Relaxed structures from a DFT study of Na on Cd's site at the Cd core of the Frank partial of interstitial type in CdTe (F-43m)

They can include metastable forms and reference structures, such as a clean host or a free molecule. Learned potentials proposed many of the starting structures, and made any amorphous part.

The defect in the dipole's cell (Cd311NaTe312, net moment 1 μB), relaxed in r2SCAN:
624
Lattice="24.1519 -24.6526 0.0031 23.9229 24.6526 -0.1369 0 0 18.5481" pbc="T T T"
Te 33.353 -8.484 -0.057
Cd 28.035 -7.112 -0.056
Cd 38.888 -4.839 -0.072
Te 28.092 -4.264 -0.061
Te 39.075 -2.045 -0.097
Te 22.618 -0.449 -0.051
Cd 25.345 0.457 -0.055
Te 25.308 3.31 -0.069
Te 33.564 3.298 -0.095
Cd 28.036 4.221 -0.078
Te 19.858 7.141 -0.071
Te 28.044 7.081 -0.094
Cd 22.584 8.01 -0.083
Cd 30.723 8.095 -0.108
Cd 38.476 9.288 -0.127
Te 30.762 10.97 -0.118
Te 14.627 11.655 -0.07
Cd 17.404 12.206 -0.082
Te 27.925 -15.616 -0.033
Cd 30.614 -14.759 -0.031
Te 14.678 -12.526 0.013
Te 30.626 -11.943 -0.039
Cd 17.245 -11.263 -0.011
Cd 33.395 -11.335 -0.045
Cd 25.298 -10.854 -0.041
Te 9.506 -9.508 -0.001
Te 17.354 -8.417 -0.011
Cd 12.05 -8.182 0.022
Te 25.332 -8.014 -0.045
Cd 19.93 -7.167 -0.031
Cd 6.762 -5.114 0.016
Te 19.96 -4.305 -0.031
Cd 22.636 -3.307 -0.046
Te 6.716 -2.294 -0.002
Cd 17.047 0.311 -0.038
Te 17.011 3.328 0.011
Cd 19.74 4.256 -0.046
Te 11.852 8.564 0.015
Cd 14.691 8.785 -0.043
Te 12.221 -5.352 0.05
Cd 11.82 5.808 0.293
Cd 36.935 -0.295 0.501
Te 8.077 1.549 2.008
Cd 13.663 -1.043 2.089
Te 40.589 1.417 2.136
Cd 37.786 1.905 2.096
Cd 45.534 2.397 2.124
Te 37.417 -9.041 2.24
Te 40.24 -5.796 2.228
Cd 42.999 -5.164 2.192
Te 16.002 -4.687 2.234
Cd 34.875 -3.938 2.229
Te 43.151 -2.359 2.173
Cd 40.536 -1.383 2.23
Cd 8.059 -1.25 2.228
Te 34.724 -1.013 2.16
Cd 5.372 2.386 2.178
Te 29.451 3.297 2.239
Te 12.856 4.116 2.231
Cd 32.159 4.262 2.209
Te 37.409 4.653 2.161
Cd 40.016 5.79 2.152
Te 23.956 7.076 2.236
Te 32.103 7.171 2.212
Cd 26.664 8.011 2.222
Cd 18.586 8.225 2.248
Cd 34.544 8.69 2.206
Te 26.725 10.862 2.21
Te 18.633 11.084 2.235
Te 34.68 11.535 2.197
Cd 21.366 11.862 2.224
Cd 29.394 11.881 2.201
Cd 13.334 12.748 2.249
Te 21.404 14.699 2.206
Te 29.453 14.737 2.191
Cd 24.097 15.595 2.199
Cd 32.042 15.942 2.185
Cd 16.073 16.038 2.23
Te 24.105 18.427 2.179
Cd 26.758 19.406 2.182
Cd 24.136 23.218 2.157
Te 24.238 -23.264 2.262
Te 21.387 -19.445 2.288
Cd 24.013 -18.43 2.289
Te 16.021 -16.052 2.313
Te 31.918 -15.753 2.276
Te 23.957 -15.605 2.289
Cd 18.618 -14.896 2.304
Cd 26.614 -14.644 2.282
Te 34.679 -12.349 2.298
Te 18.655 -12.065 2.303
Cd 13.285 -11.761 2.342
Te 26.618 -11.816 2.283
Cd 29.319 -10.952 2.28
Cd 21.266 -10.924 2.289
Te 21.307 -8.078 2.285
Te 29.333 -8.119 2.271
Cd 15.939 -7.546 2.278
Cd 32.084 -7.403 2.265
Cd 23.977 -7.08 2.276
Te 8.222 -5.878 2.307
Te 32.087 -4.543 2.252
Te 24.025 -4.23 2.268
Cd 18.556 -3.399 2.29
Cd 26.733 -3.314 2.261
Te 2.85 -2.411 2.318
Te 18.501 -0.511 2.285
Te 26.761 -0.46 2.259
Cd 29.497 0.431 2.274
Cd 21.206 0.472 2.262
Te 21.161 3.335 2.269
Cd 23.903 4.223 2.253
Cd 15.644 4.596 2.253
Te 5.045 5.199 2.268
Cd 7.69 6.092 2.275
Te 15.832 7.516 2.264
Te 13.424 -8.921 2.363
Cd 10.797 -4.615 2.364
Cd 10.531 9.482 2.365
Te 10.872 -1.775 2.462
Cd 37.22 0.409 4.419
Cd 11.773 5.478 4.439
Cd 38.912 -4.774 4.526
Te 38.962 -1.972 4.473
Cd 44.434 -1.423 4.485
Te 4.013 1.432 4.485
Te 44.397 1.386 4.479
Cd 41.78 2.348 4.48
Cd 8.967 2.356 4.538
Te 33.589 3.322 4.538
Cd 35.916 5.037 4.522
Te 41.409 5.118 4.497
Te 28.041 7.085 4.541
Te 35.959 7.916 4.512
Cd 30.719 8.096 4.529
Cd 38.488 9.258 4.5
Te 22.675 10.863 4.542
Te 30.76 10.973 4.522
Cd 25.371 11.792 4.53
Cd 33.288 12.323 4.52
Te 25.424 14.637 4.516
Te 17.364 14.996 4.541
Cd 28.089 15.631 4.51
Cd 20.112 15.691 4.527
Te 20.135 18.51 4.51
Te 28.106 18.472 4.493
Cd 22.817 19.402 4.505
Te 22.902 22.23 4.488
Cd 25.513 -22.251 4.552
Te 25.293 -19.425 4.605
Cd 20.106 -18.508 4.623
Cd 27.93 -18.453 4.593
Te 20.017 -15.699 4.625
Te 27.916 -15.633 4.596
Cd 30.601 -14.774 4.579
Cd 22.646 -14.648 4.613
Te 14.698 -12.549 4.643
Te 30.618 -11.958 4.595
Te 22.631 -11.818 4.612
Cd 33.38 -11.321 4.617
Cd 17.245 -11.241 4.613
Cd 25.301 -10.846 4.604
Te 33.348 -8.484 4.59
Te 17.337 -8.392 4.596
Te 25.332 -8.007 4.599
Cd 36.135 -7.957 4.57
Cd 19.927 -7.179 4.605
Cd 28.037 -7.104 4.592
Cd 6.798 -5.089 4.606
Te 36.083 -5.09 4.566
Te 19.97 -4.317 4.589
Te 28.096 -4.255 4.584
Cd 14.686 -3.943 4.627
Cd 30.841 -3.427 4.574
Cd 22.643 -3.308 4.585
Te 6.837 -2.257 4.572
Cd 4.152 -1.388 4.612
Te 22.626 -0.451 4.572
Te 30.937 -0.538 4.564
Cd 17.101 0.41 4.611
Cd 33.707 0.386 4.564
Cd 25.349 0.455 4.572
Te 25.317 3.31 4.568
Te 16.966 3.368 4.572
Cd 28.044 4.228 4.555
Cd 19.723 4.257 4.579
Te 8.967 5.162 4.6
Te 19.857 7.141 4.569
Cd 22.586 8.009 4.556
Te 11.831 8.322 4.62
Cd 14.638 8.749 4.567
Te 14.586 11.615 4.575
Cd 17.369 12.163 4.553
Te 9.498 -9.489 4.655
Cd 12.024 -8.128 4.681
Te 14.584 -1.083 4.675
Te 12.134 -5.292 4.753
Te 11.711 1.755 4.935
Cd 11.554 -1.105 5.087
Cd 40.527 -1.382 6.723
Cd 37.743 1.911 6.719
Te 40.233 -5.8 6.824
Cd 42.99 -5.165 6.83
Te 43.14 -2.36 6.791
Te 7.675 1.39 6.805
Te 40.554 1.419 6.802
Cd 45.597 2.387 6.81
Cd 40.016 5.795 6.841
Te 32.102 7.167 6.845
Cd 34.552 8.671 6.831
Te 34.684 11.517 6.834
Cd 29.392 11.88 6.841
Te 21.406 14.696 6.847
Te 29.445 14.734 6.834
Cd 24.099 15.594 6.835
Cd 32.025 15.955 6.837
Te 24.122 18.428 6.821
Cd 26.778 19.41 6.811
Cd 24.163 23.235 6.798
Te 24.314 -23.245 6.913
Te 21.393 -19.456 6.949
Te 29.2 -19.407 6.926
Cd 24.014 -18.435 6.927
Te 31.901 -15.712 6.913
Te 23.963 -15.61 6.931
Cd 18.609 -14.882 6.939
Cd 26.624 -14.656 6.922
Te 34.684 -12.392 6.917
Te 18.644 -12.05 6.938
Te 26.617 -11.826 6.921
Cd 29.317 -10.965 6.915
Cd 21.261 -10.922 6.933
Te 37.41 -9.042 6.901
Te 21.302 -8.075 6.928
Te 29.329 -8.131 6.911
Cd 15.968 -7.612 6.944
Cd 32.076 -7.406 6.909
Cd 23.973 -7.076 6.918
Te 16.088 -4.759 6.927
Te 32.076 -4.549 6.899
Te 24.017 -4.226 6.911
Cd 34.865 -3.963 6.909
Cd 18.602 -3.385 6.908
Cd 26.728 -3.313 6.904
Te 2.88 -2.403 6.921
Te 18.543 -0.505 6.906
Te 26.76 -0.459 6.889
Cd 29.502 0.425 6.862
Cd 21.234 0.477 6.891
Cd 5.068 2.435 6.888
Te 21.154 3.34 6.896
Te 29.452 3.292 6.867
Cd 23.896 4.225 6.881
Cd 32.158 4.261 6.865
Te 37.407 4.661 6.884
Cd 7.707 6.149 6.907
Te 23.96 7.077 6.873
Te 15.806 7.502 6.9
Cd 26.667 8.011 6.861
Cd 18.58 8.221 6.887
Cd 10.533 9.418 6.912
Te 26.723 10.862 6.85
Te 18.626 11.078 6.875
Cd 21.362 11.857 6.858
Cd 13.328 12.749 6.899
Cd 16.068 16.034 6.852
Te 16.016 -16.046 6.965
Cd 13.29 -11.785 6.957
Te 13.436 -8.948 6.974
Te 8.161 -5.866 6.96
Cd 8.077 -1.424 6.958
Te 34.653 -1.038 6.96
Cd 15.906 4.549 6.961
Cd 10.689 -4.536 7.088
Te 12.977 4.729 7.093
Te 10.752 -1.766 7.602
Te 12.019 2.144 7.64
Cd 36.975 -0.279 8.376
Te 14.532 -0.919 8.814
Cd 9.222 2.52 8.804
Cd 38.886 -4.836 9.126
Te 39.077 -2.043 9.059
Cd 44.403 -1.426 9.119
Te 44.354 1.384 9.132
Cd 38.478 9.284 9.142
Te 28.074 18.459 9.145
Cd 22.822 19.416 9.135
Te 22.886 22.245 9.113
Cd 27.925 -18.435 9.248
Te 27.926 -15.616 9.248
Cd 30.615 -14.759 9.249
Cd 22.632 -14.664 9.249
Te 30.627 -11.943 9.239
Te 22.629 -11.832 9.248
Cd 33.395 -11.334 9.238
Cd 25.298 -10.854 9.242
Te 33.353 -8.483 9.227
Te 25.332 -8.014 9.236
Cd 36.129 -7.927 9.229
Cd 19.93 -7.167 9.249
Cd 28.035 -7.112 9.233
Te 19.96 -4.305 9.245
Te 28.094 -4.264 9.223
Cd 14.659 -3.765 9.155
Cd 30.838 -3.433 9.231
Cd 22.636 -3.307 9.233
Te 30.802 -0.549 9.233
Te 22.62 -0.449 9.218
Cd 17.047 0.31 9.232
Cd 25.348 0.456 9.208
Te 3.941 1.422 9.247
Cd 41.708 2.26 9.207
Te 25.309 3.31 9.199
Te 33.56 3.296 9.174
Cd 28.037 4.219 9.184
Cd 19.74 4.256 9.226
Cd 35.833 5.095 9.223
Te 41.4 5.054 9.17
Te 9.053 5.26 9.214
Te 19.857 7.141 9.204
Te 28.044 7.08 9.177
Te 35.943 7.938 9.172
Cd 22.584 8.01 9.189
Cd 30.723 8.094 9.166
Cd 14.69 8.785 9.233
Te 22.668 10.863 9.18
Te 30.761 10.969 9.159
Te 14.626 11.655 9.213
Cd 25.363 11.789 9.167
Cd 17.404 12.206 9.196
Cd 33.3 12.299 9.163
Te 25.411 14.632 9.159
Te 17.372 15.036 9.179
Cd 28.073 15.62 9.151
Cd 20.123 15.713 9.164
Te 20.136 18.532 9.151
Cd 25.46 -22.23 9.28
Te 25.288 -19.407 9.256
Cd 20.084 -18.526 9.273
Te 20 -15.716 9.259
Te 14.678 -12.531 9.291
Cd 17.245 -11.265 9.268
Te 9.506 -9.509 9.284
Te 17.354 -8.418 9.266
Cd 12.049 -8.181 9.302
Te 12.22 -5.352 9.325
Cd 6.762 -5.113 9.292
Te 36.065 -5.048 9.262
Te 6.716 -2.292 9.28
Cd 4.055 -1.398 9.277
Cd 33.526 0.286 9.346
Te 17.011 3.328 9.283
Te 11.852 8.562 9.292
Cd 11.82 5.804 9.565
Cd 37.754 1.92 9.857
Te 8.095 1.549 11.284
Te 43.075 -2.338 11.422
Cd 13.668 -1.044 11.362
Te 40.208 1.376 11.425
Cd 39.856 5.697 11.437
Te 37.418 -9.03 11.54
Te 29.393 -8.066 11.545
Cd 32.147 -7.289 11.535
Te 40.209 -5.769 11.474
Cd 42.967 -5.149 11.463
Te 16 -4.693 11.507
Te 32.214 -4.419 11.532
Te 24.02 -4.238 11.546
Cd 26.729 -3.322 11.543
Cd 40.433 -1.424 11.49
Cd 8.066 -1.249 11.505
Te 35.141 -0.666 11.523
Te 26.727 -0.467 11.539
Cd 21.2 0.471 11.529
Cd 5.396 2.393 11.456
Cd 45.505 2.386 11.487
Te 21.16 3.334 11.541
Te 29.431 3.298 11.51
Te 12.859 4.116 11.506
Cd 23.902 4.222 11.522
Cd 32.14 4.26 11.474
Te 37.366 4.29 11.463
Cd 15.647 4.596 11.527
Te 5.057 5.205 11.545
Te 23.954 7.075 11.507
Te 32.096 7.167 11.489
Te 15.835 7.516 11.538
Cd 26.662 8.009 11.491
Cd 18.588 8.228 11.524
Cd 34.556 8.655 11.516
Te 26.722 10.86 11.484
Te 18.635 11.088 11.514
Te 34.685 11.503 11.49
Cd 21.367 11.867 11.5
Cd 29.389 11.88 11.475
Cd 13.337 12.759 11.532
Te 21.402 14.704 11.486
Te 29.451 14.735 11.466
Cd 24.094 15.601 11.477
Cd 32.036 15.949 11.462
Cd 16.073 16.066 11.498
Te 24.098 18.435 11.466
Cd 26.753 19.408 11.462
Cd 24.114 23.219 11.455
Te 24.212 -23.261 11.578
Te 21.393 -19.45 11.595
Cd 24.016 -18.419 11.578
Te 15.982 -16.126 11.582
Te 31.925 -15.745 11.556
Te 23.963 -15.594 11.571
Cd 18.576 -14.937 11.577
Cd 26.62 -14.622 11.559
Te 34.683 -12.339 11.58
Te 18.642 -12.098 11.579
Cd 13.283 -11.773 11.619
Te 26.643 -11.793 11.559
Cd 21.251 -10.942 11.566
Cd 29.345 -10.902 11.553
Te 13.423 -8.932 11.639
Te 21.303 -8.092 11.563
Cd 15.937 -7.552 11.554
Cd 23.973 -7.088 11.557
Te 8.222 -5.873 11.583
Cd 10.799 -4.614 11.64
Cd 34.993 -3.593 11.562
Cd 18.552 -3.402 11.564
Te 2.831 -2.408 11.604
Te 18.497 -0.514 11.556
Cd 29.45 0.434 11.552
Cd 7.701 6.1 11.55
Cd 10.537 9.491 11.642
Te 10.877 -1.774 11.74
Na 37.547 0.776 13.55
Cd 41.517 2.336 13.745
Cd 11.782 5.484 13.714
Cd 25.545 -22.237 13.826
Cd 36.129 -7.882 13.845
Te 36.07 -5.002 13.844
Cd 38.906 -4.755 13.798
Cd 30.856 -3.423 13.848
Te 6.836 -2.254 13.846
Te 38.9 -1.973 13.751
Cd 44.332 -1.422 13.761
Te 22.603 -0.457 13.846
Te 30.881 -0.539 13.846
Cd 33.644 0.245 13.833
Cd 25.316 0.458 13.845
Te 4.033 1.435 13.758
Te 44.173 1.393 13.755
Cd 8.988 2.36 13.812
Te 25.307 3.311 13.842
Te 33.496 3.265 13.813
Te 16.967 3.368 13.846
Cd 28.033 4.231 13.829
Cd 35.81 4.916 13.788
Te 41.331 5.114 13.775
Te 19.859 7.141 13.843
Te 28.032 7.087 13.815
Te 35.996 7.781 13.785
Cd 22.588 8.009 13.83
Cd 30.709 8.094 13.802
Cd 14.645 8.751 13.84
Cd 38.494 9.232 13.774
Te 22.675 10.862 13.815
Te 30.754 10.971 13.795
Te 14.594 11.617 13.848
Cd 25.37 11.792 13.804
Cd 17.372 12.183 13.827
Cd 33.278 12.326 13.789
Te 25.423 14.637 13.79
Te 17.357 15.018 13.815
Cd 28.087 15.631 13.784
Cd 20.105 15.71 13.801
Te 20.108 18.531 13.784
Te 28.107 18.473 13.767
Cd 22.791 19.421 13.779
Te 22.819 22.253 13.762
Te 25.317 -19.414 13.879
Cd 20.048 -18.528 13.896
Cd 27.951 -18.433 13.867
Te 19.988 -15.717 13.9
Te 27.927 -15.613 13.87
Cd 22.621 -14.659 13.887
Cd 30.611 -14.747 13.853
Te 14.694 -12.576 13.916
Te 30.631 -11.928 13.869
Te 22.629 -11.826 13.886
Cd 17.241 -11.257 13.887
Cd 33.389 -11.279 13.891
Cd 25.3 -10.849 13.878
Te 9.495 -9.489 13.927
Te 17.333 -8.407 13.87
Te 33.355 -8.437 13.863
Te 25.346 -8.009 13.873
Cd 19.921 -7.188 13.879
Cd 28.052 -7.104 13.866
Cd 6.797 -5.085 13.88
Te 19.962 -4.326 13.863
Te 28.112 -4.255 13.858
Cd 14.687 -3.947 13.9
Cd 22.634 -3.314 13.859
Cd 4.153 -1.385 13.887
Te 14.59 -1.088 13.948
Cd 17.103 0.411 13.885
Cd 19.724 4.256 13.852
Te 8.976 5.165 13.873
Te 11.839 8.327 13.894
Cd 12.023 -8.131 13.954
Te 12.135 -5.296 14.027
Te 11.73 1.759 14.215
Cd 11.564 -1.101 14.363
Cd 40.419 -1.421 16.019
Cd 45.566 2.377 15.995
Cd 24.142 23.236 16.05
Te 24.286 -23.242 16.146
Te 37.413 -9.033 16.148
Te 40.204 -5.772 16.124
Cd 42.959 -5.148 16.107
Cd 34.989 -3.603 16.136
Te 43.061 -2.337 16.093
Cd 29.444 0.433 16.134
Te 7.692 1.39 16.075
Te 40.184 1.376 16.052
Te 29.432 3.298 16.146
Te 37.353 4.352 16.128
Cd 39.864 5.719 16.115
Te 23.958 7.076 16.149
Te 32.095 7.166 16.116
Cd 26.665 8.01 16.139
Cd 34.558 8.645 16.06
Te 26.721 10.861 16.124
Te 18.628 11.083 16.145
Te 34.687 11.494 16.084
Cd 21.364 11.862 16.131
Cd 29.388 11.879 16.115
Te 21.404 14.701 16.114
Te 29.444 14.733 16.106
Cd 24.097 15.599 16.105
Cd 32.021 15.961 16.107
Cd 16.068 16.062 16.131
Te 24.115 18.434 16.082
Cd 26.773 19.412 16.08
Te 21.4 -19.46 16.19
Te 29.213 -19.4 16.198
Cd 24.018 -18.424 16.187
Te 15.979 -16.107 16.246
Te 31.908 -15.704 16.182
Te 23.97 -15.598 16.196
Cd 18.572 -14.918 16.216
Cd 26.631 -14.633 16.193
Te 34.687 -12.381 16.182
Te 18.632 -12.079 16.21
Cd 13.287 -11.794 16.225
Te 26.644 -11.801 16.193
Cd 21.247 -10.937 16.204
Cd 29.344 -10.913 16.19
Te 13.435 -8.957 16.244
Te 21.297 -8.087 16.198
Te 29.393 -8.074 16.184
Cd 15.965 -7.616 16.216
Cd 32.144 -7.288 16.186
Cd 23.969 -7.084 16.185
Te 8.162 -5.862 16.231
Te 16.086 -4.763 16.201
Te 32.209 -4.421 16.167
Te 24.011 -4.234 16.18
Cd 18.598 -3.387 16.182
Cd 26.723 -3.32 16.17
Te 2.861 -2.4 16.183
Cd 8.084 -1.426 16.23
Te 35.142 -0.678 16.167
Te 18.539 -0.507 16.183
Te 26.72 -0.465 16.158
Cd 21.228 0.477 16.171
Cd 5.091 2.444 16.156
Te 21.153 3.34 16.172
Cd 23.894 4.224 16.16
Cd 32.142 4.261 16.153
Cd 15.909 4.55 16.236
Cd 7.72 6.157 16.18
Te 15.811 7.503 16.174
Cd 18.583 8.225 16.16
Cd 10.539 9.429 16.182
Cd 13.332 12.758 16.164
Cd 10.692 -4.536 16.36
Te 12.981 4.734 16.37
Te 10.757 -1.767 16.876
Te 12.028 2.15 16.921
Cd 37.742 1.914 17.576
Te 14.532 -0.919 18.09
Cd 9.225 2.52 18.084
Cd 33.51 0.282 18.328
Te 44.354 1.384 18.329
Cd 41.704 2.252 18.251
Te 36.065 -5.053 18.428
Cd 14.659 -3.765 18.429
Cd 44.404 -1.425 18.386
Te 41.402 5.048 18.371
Cd 35.831 5.113 18.389
Te 35.937 7.955 18.415
Cd 25.363 11.789 18.442
Cd 33.3 12.3 18.408
Te 25.411 14.632 18.426
Te 17.372 15.037 18.449
Cd 28.074 15.62 18.423
Cd 20.123 15.713 18.434
Te 20.136 18.532 18.409
Te 28.074 18.458 18.411
Cd 22.822 19.415 18.402
Te 22.886 22.244 18.374
Cd 25.461 -22.23 18.504
Te 25.288 -19.407 18.512
Cd 20.083 -18.526 18.505
Cd 27.925 -18.435 18.515
Te 20 -15.716 18.523
Cd 22.632 -14.664 18.515
Te 22.629 -11.832 18.517
Cd 36.129 -7.931 18.465
Cd 30.837 -3.438 18.47
Cd 4.056 -1.399 18.532
Te 30.795 -0.553 18.455
Te 3.941 1.421 18.497
Te 9.053 5.26 18.491
Te 22.668 10.863 18.451
